Computed values

molybdenum hemicarbide (Mo2C) in Pbcn, (100) cleavage, ζ-Fe2N-type structure, axes a < c < b
functional: DFT (r2SCAN)
remark: this method missed its lab check; leaves out plastic flow and lattice trapping
mode I critical stress intensity factor from the Griffith criterion, minimized over crack-front directions: 1.63 MPa m^0.5
Griffith K_Ic for the toughest crack-front direction: 1.65 MPa m^0.5